Simulation summary

Task: estimate the DFT-r2SCAN result for interstitial iodine diffusion in IrO2 (P42/mnm, tetragonal) (at the highest-energy saddle point for 3D diffusion, I coordinated by 5 O and 2 Ir).
Answer: d_min(I-O) 2.07 Å, d_min(I-Ir) 2.37 Å, I offset from the nearest ideal O position 1.50 Å and iodine hopping distance 1.39 Å